Computed values

When TiPtGe in P-6m2 is calculated with r²SCAN+rVV10, the mean density of states in a window of roughly ±0.4 eV centred on EF is 0.477 states/eV per atom. We ran DFT-PBEsol on Ga2AsPSe6Te2 in P1 and found that its incompressibility is 23 GPa. When SrPdSb in P-6m2 is calculated with LAK, the atomic volume is 28.3 Å^3/atom. When CrFeCoSn in F-43m is calculated with DFT-HSE06, the magnetic moment per atom is 2.25 μB per atom. When GdScO2 in R-3m (at 8 GPa) is calculated with MACE-MPA-0 (machine-learned potential), the lowest zone-centre optic mode frequency (negative when imaginary) is 121.6 cm-1. We ran DFT-PBEsol on MoMgZn2 in P4/mmm (on the lattice of MoAgZn2) and found that its basal-plane ρλ is 8.283 10⁻¹⁶ Ω m² and its ρ0λ along c is 13.50 10⁻¹⁶ Ω m². We ran SCAN on CsZn4BiAs2 in P4/mmm (at p = 0.5 GPa) and found that its mean density of states in a window of roughly ±0.2 eV centred on EF is 0.083 states/eV per atom. We ran HISS on Ge3Si6C in Cm (+3% uniaxial strain along [001], other dimensions held) and found that its calculated electronic band gap is 0.85 eV. When Ta2WMo in P4/mmm is calculated with PET-OMAD-S (machine-learned potential), the elastic tensor component C44 is 50.92 GPa, the Poisson's ratio (Hill) is 0.383, the vL (polycrystal) is 4.300 km/s, the polycrystalline transverse sound velocity is 1.873 km/s and the θD from the mean sound velocity is 247.8 K. We ran DFT-PBEsol on GaAl3N2P2 in P3m1 (+4.5% biaxial strain in the (0001) plane, other dimensions held) and found that its lowest zone-centre optic mode frequency (negative when imaginary) is 84.92 cm-1. We ran r²SCAN+D4 on SrAlGaS2Se2 in Ama2 and found that its ΔEf is -1.47 eV atom⁻¹. When TaIrPtZn in I-4m2 is calculated with BEEF-vdW, the ΔEf is -0.55 eV atom⁻¹. We ran DFT-r2SCAN on Ba2SnPb3O6 in P1 and found that its highest zone-center phonon frequency of the computed cell is 566.3 cm-1 and its alloy formation enthalpy from the C2/c parent compounds BaSn2O3 and BaPb2O3 is -4.619 meV per atom. When WAlS4 in C2/m is calculated with DFT-r2SCAN, the lowest zone-centre optic mode frequency (negative when imaginary) is 87.65 cm-1. When Cd3AsBr2Cl in Pm is calculated with DFT-HSE06, the calculated direct band gap is 1.674 eV. When Sr2YAuO6 in Fm-3m is calculated with DFT-r2SCAN (remark: doubtful), the effective mass of electrons is 0.48 m₀.